First-principles data

formula, space group, method, result
Zr₆MnRu₃Al₂O₂(011), No. 44, DFT-r2SCAN, surface energy σ 1.99 J/m^2
NaCrP₂S₆(10-2), No. 14, DFT-r2SCAN, surface energy σ 0.08 J/m^2
FeAlSb, No. 156, r2SCAN+rVV10, E_form -0.03 eV atom⁻¹
CeCu₂O₄, No. 88, r2SCAN+U, E_form -2.04 eV atom⁻¹